Computed values

DD-PBE0 on r2SCAN geometries predicts that an interstitial Tl solute atom in hydrogenated amorphous silicon carbonitride SiCN:H (39% H) (q = +1 e, averaged over the simulation cells) (remark: not checked against measurements; the glass is a bond-switching model) has a barrier for 10 Å migration out of its deepest site of 0.95 eV.
PBEsol on r2SCAN geometries gives an extra Ca atom in organosilicate glass (SiCOH) with one methyl group to three Si (charge +2, mean over cells) (remark: not checked against measurements; the glass is a bond-switching model) a barrier for 10 Å migration out of its deepest site of 1.23 eV.
r2SCAN predicts that Cu_i in amorphous MgAl2O4 (q = 0 e, averaged over the simulation cells) (remark: not checked against measurements; a learned potential made the glass; charge or spin leaves the guest in some cells) has a barrier for 10 Å migration out of its deepest site of 1.90 eV.
PBEsol on r2SCAN geometries gives Cs_i in amorphous Si3N4 (q = +1 e, averaged over the simulation cells) (remark: not checked against measurements; a learned potential made the glass; the guest binds to a flaw of the glass in some cells; a lower path may be missing) a barrier for 10 Å migration out of its deepest site of 7.18 eV.
PBEsol on r2SCAN geometries predicts that an extra Cu atom in amorphous MgSiO3 (charge 0, mean over cells) (remark: not checked against measurements; a learned potential made the glass) has a barrier for 10 Å migration out of its deepest site of 1.29 eV.
r2SCAN gives an interstitial K solute atom in hydrogenated amorphous silicon carbonitride SiCN:H (21% H) (q = 0 e, averaged over the simulation cells) (remark: not checked against measurements; the glass is a bond-switching model; charge or spin leaves the guest in some cells; the guest binds to a flaw of the glass in some cells; a lower path may be missing) a barrier for 10 Å migration out of its deepest site of 2.79 eV.